At the r2SCAN meta-GGA level, Ti<sub>2</sub>Pd<sub>2</sub>GeSi (No. 160) shows a direction-averaged hole mass m<sub>h</sub> (harmonic mean) of 0.809 m_0.